Simulation summary

- Cl solutes at the symmetric Σ11 (113)[11̄0] tilt boundary in fcc Cu, substituting for Cu, 4.72 solute atoms per nm²: r²SCAN nearest-neighbour Cl–Cu spacing (minimum) 2.35 Å, Bader charge of the Cl solute -0.61 e, segregation-induced normal expansion of the grain boundary, relative to the undecorated boundary 0.26 Å